Computed values

When rhombohedral SnIn$_5$ (R32, #155) is calculated with PBEsol, the lowest Γ-point phonon frequency excluding acoustic modes (imaginary reported as negative) is 36.33 cm⁻¹.
When Sr2CuF6 (Cmce) is calculated with HSE06, the calculated energy gap between occupied and unoccupied states is 5.543 eV and the largest atomic spin magnetic moment is 0.821 μB.